Calculated properties

Q: What does r2SCAN+rVV10 give for the ligand transfer F* + SiBr4 → Br* + SiFBr3, which hands Br to a top Zn atom (originally bonded to 5 F) on ZnF2 (110) (surface unit cell of 1.65 nm²)?
A: The transition-state Bader charge of the reacting Zn atom is 1.46 e, the transition-state Bader charge of the reacting F atom is -0.81 e, the transition-state Bader charge of the reacting Si atom is 2.68 e and the transition-state Bader charge of the reacting Br atom is -0.58 e.